Calculated properties

| crystal | symmetry | system | method | result |
|---|---|---|---|---|
| S₁₂Sc₆Te | R3̄, no. 148 | - | DFT (PBEsol) | lattice constant a 11.23 Å; lattice constant c 10.56 Å; density 3.377 g/cm³; mean distance to the nearest neighbour 2.534 Å |
| Be₄OSe₃ | P4̄3m, no. 215 | -1% strain applied along the [110] axis | N12 | energy relative to the unstrained cell 0.868 meV/atom; uniaxial stress, positive in tension -1.921 GPa |